Task: estimate the r2SCAN+rVV10 result for TiMnTe4 in P-3m1 (1.5 GPa).
Answer: average volume per atom 25.9 Å³/atom